DFT results

* TiFe2ZnC2 in P6_3/mmc: r²SCAN bulk modulus 187 GPa
* GaSnTaO6 in P6_322: r2SCAN+rVV10 magnetic moment 0.00 μB/atom